HSE06 run on wurtzite AlN (P63mc), Ge on Al's site next to Li on Al's site, charge 0, spin 1/2, about Cs symmetry, nucleus: Al with 4 N at 1.89 to 1.90 Å, 2.82 Å from the atom with the most spin (remark: the isotropic part lacks core polarization) finished: isotropic hyperfine parameter a for ²⁷Al = 6.30 MHz, ²⁷Al dipolar hyperfine coupling b (A∥ = a_iso + 2b) = 0.39 MHz
r2SCAN on HSE06 geometries run on corundum (Al2O3), scandium replacing aluminum, charge -1, spin 1/2, about C1 symmetry, nucleus: Al with 6 O at 1.84 to 2.00 Å, 2.84 Å from the atom with the most spin, mean of 2 alike (remark: the isotropic part lacks core polarization) finished: isotropic hyperfine parameter a for ²⁷Al = 15.8 MHz, ²⁷Al dipolar hyperfine coupling b (A∥ = a_iso + 2b) = 0.51 MHz